matlockite-type SrClF (space group P4/nmm, no. 129) / vdW-DF3-opt2 / K0 56 GPa; vs experiment: bulk modulus = 61 GPa